DFT results

Au₁₀CoNi (No. 139) by PBEsol (remark: not the ground state) → polycrystalline transverse sound velocity 1.324 km s⁻¹, Debye temperature ΘD from the average sound velocity 177.6 K
Hf₄AsGeN₂ (No. 187) by r2SCAN → density 12.11 g/cm3, mean nearest-neighbor separation 2.391 Å, length of lattice vector a 3.343 Å, unit cell dimension c 12.60 Å, ⟨dNN⟩ (As site, 12-fold coordination) 3.014 Å
NbRuIrCo (No. 47) by r2SCAN → D(E) averaged from about 0.2 eV below to about 0.2 eV above EF 0.788 states/eV per atom, mean Fermi velocity ⟨vF⟩ 4.219 10⁵ m/s
Cs₂RbWCl₆ (No. 225) by r2SCAN → average volume per atom 32.8 Å³/atom